With MACE-MPA-0 (machine-learned potential), we obtain for a (001) slab of orthorhombic CrPdAs (chromium palladium arsenide) in #62 (film 3.8 angstroms in thickness) an E_surf of 0.95 J/m².
With PET-MAD-S 1.6 (machine-learned potential), we obtain for a (112̄0) slab of hexagonal Rh₂Sn₃ intermetallic in #194 (film 4.2 angstroms in thickness) an E_surf of 1.10 J/m².